Simulation summary

According to RPBE on rescaled rev-vdW-DF2 geometries, substitutional Ag on one Si site 4.5 Å below the Si-terminated IrSi(011) surface (axes b < a < c) (remark: the same calculation in rev-vdW-DF2 missed its lab check on pure metals; a whole plane shifted sideways, so it may depend on the slab's size) has a substitution energy (Ag taken from solid Ag, Si returned to solid Si) of 3.57 eV.
At the rev-vdW-DF2 level, a single Ga-for-Mo substitution 5.0 Å under the terminating Si plane of tetragonal MoSi2(112) (remark: this method missed its lab check on pure metals) shows a substitution energy (Ga taken from gaseous GaH3 minus 3/2 H2, Mo returned to solid Mo) of 2.15 eV.
According to RPBE on rescaled rev-vdW-DF2 geometries, the RuAl(110) slab with one As atom substituted at the Ru site 4.2 Å below its Al/Ru-terminated surface (remark: the same calculation in rev-vdW-DF2 missed its lab check on pure metals) has a substitution energy (As taken from gaseous AsH3 minus 3/2 H2, Ru returned to solid Ru) of 0.95 eV.
At the RPBE on rescaled rev-vdW-DF2 geometries level, substitutional In on one Si site 4.1 Å below the Si-terminated NbSi2(10-12) surface (remark: the same calculation in rev-vdW-DF2 missed its lab check on pure metals) shows a substitution energy (In taken from gaseous InH3 minus 3/2 H2, Si returned to solid Si) of 0.30 eV.
According to BEEF-vdW on rescaled rev-vdW-DF2 geometries, a substitutional Cu atom in the top layer of Mo(100) (remark: the same calculation in rev-vdW-DF2 missed its lab check on pure metals; run without spin, though it may be magnetic) has a substitution energy (Cu taken from solid Cu, Mo returned to solid Mo) of -0.62 eV and a segregation energy (from the like site 4.6 Å deep, negative if this site is favored) of -1.92 eV.
According to RPBE on rescaled rev-vdW-DF2 geometries, Ag substituting for one Ru atom at a depth of 4.2 Å in Ru/Si-terminated RuSi(110) (CsCl structure) (remark: the same calculation in rev-vdW-DF2 missed its lab check on pure metals; run without spin, though it may be magnetic) has a substitution energy (Ag taken from solid Ag, Ru returned to solid Ru) of 3.16 eV.
According to RPBE on rescaled rev-vdW-DF2 geometries, the NiAl(110) slab with one I atom substituted at the Ni site 2.1 Å below its Al/Ni-terminated surface (remark: the same calculation in rev-vdW-DF2 missed its lab check on pure metals; metastable, as a structure with a displaced host atom lies over 1 eV lower) has a substitution energy (I taken from gaseous HI minus ½ H2, Ni returned to ferromagnetic solid Ni) of 5.36 eV and a segregation energy (from the like site 4.2 Å deep, negative if this site is favored) of -1.03 eV.
At the rev-vdW-DF2 level, substitutional Al on one Si site 1.5 Å below the Si-terminated CoSi2(111) surface (remark: this method missed its lab check on pure metals; the thin clean slab is slightly more stable with its upper planes slid) shows a substitution energy (Al taken from solid Al, Si returned to solid Si) of 0.14 eV and a segregation energy (from the like site 6.1 Å deep, negative if this site is favored) of 0.05 eV.
According to RPBE on rescaled rev-vdW-DF2 geometries, a single C-for-Ti substitution 4.6 Å deep in the Si/Ti-terminated C54-TiSi2(131) slab (axes a < b < c, C relaxes off the site) (remark: the same calculation in rev-vdW-DF2 missed its lab check on pure metals) has a substitution energy (C taken from gaseous CH4 minus 2 H2, Ti returned to solid Ti) of 6.48 eV.
According to BEEF-vdW on rescaled rev-vdW-DF2 geometries, the Ge_Ru defect 4.2 Å below the Ru(0001) surface (remark: the same calculation in rev-vdW-DF2 missed its lab check on pure metals) has a substitution energy (Ge taken from solid Ge, Ru returned to solid Ru) of 0.24 eV.
At the BEEF-vdW on rescaled rev-vdW-DF2 geometries level, the IrAl(110) slab with one Mo atom substituted at the Ir site 2.3 Å below its Al/Ir-terminated surface (remark: the same calculation in rev-vdW-DF2 missed its lab check on pure metals) shows a substitution energy (Mo taken from solid Mo, Ir returned to solid Ir) of 2.38 eV and a segregation energy (from the like site 4.4 Å deep, negative if this site is favored) of 0.27 eV.
At the PBEsol on r2SCAN geometries level, substitutional ruthenium on an tantalum site in a-Ta50N32O18 (mean over sites) (remark: not checked against measurements; a learned potential made the glass) shows a substitution energy (against bulk Ru and bulk Ta) of 1.17 eV.
At the BEEF-vdW on rescaled rev-vdW-DF2 geometries level, Ni in place of one Al atom 5.3 Å below the Al-terminated Al3Ta(110) surface (remark: the same calculation in rev-vdW-DF2 missed its lab check on pure metals) shows a substitution energy (Ni taken from ferromagnetic solid Ni, Al returned to solid Al) of 0.21 eV.
According to RPBE on rescaled rev-vdW-DF2 geometries, Ag in place of one Al atom in the top plane of the Al-terminated θ-CuAl2(001) surface (remark: the same calculation in rev-vdW-DF2 missed its lab check on pure metals) has a substitution energy (Ag taken from solid Ag, Al returned to solid Al) of 0.04 eV and a segregation energy (from the like site 4.7 Å deep, negative if this site is favored) of -0.37 eV.
At the rev-vdW-DF2 level, N in place of one Ta atom 3.7 Å below the N-terminated ε-TaN(10-11) surface (N relaxes off the site) (remark: this method missed its lab check on pure metals; metastable, as a structure with a displaced host atom lies over 1 eV lower) shows a substitution energy (N taken from gaseous NH3 minus 3/2 H2, Ta returned to solid Ta) of 6.82 eV.
According to BEEF-vdW on rescaled rev-vdW-DF2 geometries, the CoSi(100) slab with one Cl atom substituted at the Si site 3.0 Å below its Co/Si-terminated surface (remark: the same calculation in rev-vdW-DF2 missed its lab check on pure metals; the clean slab may be magnetic) has a substitution energy (Cl taken from gaseous HCl minus ½ H2, Si returned to solid Si) of 4.93 eV.
According to rev-vdW-DF2, Br in place of one Rh atom 5.2 Å below the Rh(110) surface (remark: this method missed its lab check on pure metals) has a substitution energy (Br taken from gaseous HBr minus ½ H2, Rh returned to solid Rh) of 3.00 eV.
According to RPBE on rescaled rev-vdW-DF2 geometries, the TaSi2(10-12) slab with one N atom substituted at the Ta site 1.2 Å below its Si-terminated surface (N relaxes off the site) (remark: the same calculation in rev-vdW-DF2 missed its lab check on pure metals) has a substitution energy (N taken from gaseous NH3 minus 3/2 H2, Ta returned to solid Ta) of 3.61 eV and a segregation energy (from the like site 4.2 Å deep, negative if this site is favored) of -1.65 eV.
At the rev-vdW-DF2 level, the NiSi(111) slab with one Br atom substituted at the Si site 0.3 Å below its Ni/Si-terminated surface (axes b < a < c, Br relaxes off the site) (remark: this method missed its lab check on pure metals) shows a substitution energy (Br taken from gaseous HBr minus ½ H2, Si returned to solid Si) of -0.29 eV and a segregation energy (from the like site 4.9 Å deep, negative if this site is favored) of -3.30 eV.
At the rev-vdW-DF2 level, the Al3Ti(110) slab with one As atom substituted at the Ti site 4.0 Å below its Al-terminated surface (As relaxes off the site) (remark: this method missed its lab check on pure metals) shows a substitution energy (As taken from gaseous AsH3 minus 3/2 H2, Ti returned to solid Ti) of 0.87 eV.
According to RPBE on rescaled rev-vdW-DF2 geometries, the ScSi(010) slab with one Cl atom substituted at the Si site 5.4 Å below its Sc-terminated surface (axes c < a < b) (remark: the same calculation in rev-vdW-DF2 missed its lab check on pure metals; run without spin, though it may be magnetic) has a substitution energy (Cl taken from gaseous HCl minus ½ H2, Si returned to solid Si) of 1.53 eV.
At the RPBE on rescaled rev-vdW-DF2 geometries level, I in place of one W atom 2.2 Å below the W(110) surface (remark: the same calculation in rev-vdW-DF2 missed its lab check on pure metals) shows a substitution energy (I taken from gaseous HI minus ½ H2, W returned to solid W) of 5.58 eV and a segregation energy (from the like site 4.4 Å deep, negative if this site is favored) of 0.21 eV.
At the r2SCAN+rVV10 on rescaled rev-vdW-DF2 geometries level, In in place of one Co atom 1.9 Å below the ferromagnetic Co(0001) surface (remark: the same calculation in rev-vdW-DF2 missed its lab check on pure metals) shows a substitution energy (In taken from gaseous InH3 minus 3/2 H2, Co returned to ferromagnetic solid Co) of -0.55 eV and a segregation energy (from the like site 4.0 Å deep, negative if this site is favored) of 0.21 eV.
At the rev-vdW-DF2 level, a single Hf-for-Si substitution 3.1 Å beneath the terminating Ni layer of δ-Ni2Si(100) (axes b < a < c) (remark: this method missed its lab check on pure metals; the clean slab may be magnetic; metastable, as a structure with a displaced host atom lies lower) shows a substitution energy (Hf taken from solid Hf, Si returned to solid Si) of 0.88 eV.
According to r2SCAN+rVV10 on rescaled rev-vdW-DF2 geometries, Ti in place of one Si atom 4.4 Å below the Si-terminated tetragonal WSi2(112) surface (remark: the same calculation in rev-vdW-DF2 missed its lab check on pure metals) has a substitution energy (Ti taken from solid Ti, Si returned to solid Si) of 0.57 eV.
According to r2SCAN+rVV10 on rescaled rev-vdW-DF2 geometries, a substitutional Ru atom in the top layer of Cu(110) (remark: the same calculation in rev-vdW-DF2 missed its lab check on pure metals) has a substitution energy (Ru taken from solid Ru, Cu returned to solid Cu) of 2.00 eV and a segregation energy (from the like site 3.7 Å deep, negative if this site is favored) of 1.04 eV.
At the RPBE on rescaled rev-vdW-DF2 geometries level, Al in place of one Nb atom in the top plane of the Nb(110) surface (remark: the same calculation in rev-vdW-DF2 missed its lab check on pure metals) shows a substitution energy (Al taken from solid Al, Nb returned to solid Nb) of -0.94 eV and a segregation energy (from the like site 4.6 Å deep, negative if this site is favored) of -0.25 eV.
At the RPBE on rescaled rev-vdW-DF2 geometries level, the C_Ni defect at a site 3.4 Å under the (100) surface of ferromagnetically ordered Ni (C relaxes off the site) (remark: the same calculation in rev-vdW-DF2 missed its lab check on pure metals) shows a substitution energy (C taken from gaseous CH4 minus 2 H2, Ni returned to ferromagnetic solid Ni) of 3.35 eV and a segregation energy (from the like site 5.2 Å deep, negative if this site is favored) of 0.02 eV.
According to PBEsol on r2SCAN geometries, Mo on Ir's site in amorphous Ir45Ta55 (mean over sites) (remark: not checked against measurements; a learned potential made the glass; only 2 sites gave a value) has a substitution energy (against bulk Mo and bulk Ir) of 1.08 eV.
At the RPBE on rescaled rev-vdW-DF2 geometries level, O in place of one Rh atom 2.3 Å below the Al/Rh-terminated RhAl(110) surface (O relaxes off the site) (remark: the same calculation in rev-vdW-DF2 missed its lab check on pure metals; metastable, as the impurity lies over 1 eV lower away from the site) shows a substitution energy (O taken from gaseous H2O minus H2, Rh returned to solid Rh) of 2.77 eV.
According to r2SCAN+rVV10 on rescaled rev-vdW-DF2 geometries, the N_Ta defect 4.6 Å below the Ta(110) surface (N relaxes off the site) (remark: the same calculation in rev-vdW-DF2 missed its lab check on pure metals) has a substitution energy (N taken from gaseous NH3 minus 3/2 H2, Ta returned to solid Ta) of 0.72 eV.
At the rev-vdW-DF2 level, N in place of one Ir atom 2.2 Å below the stepped Ir(211) surface (N relaxes off the site) (remark: this method missed its lab check on pure metals; metastable, as the impurity lies over 1 eV lower away from the site) shows a substitution energy (N taken from gaseous NH3 minus 3/2 H2, Ir returned to solid Ir) of 3.84 eV and a segregation energy (from the like site 4.6 Å deep, negative if this site is favored) of -0.67 eV.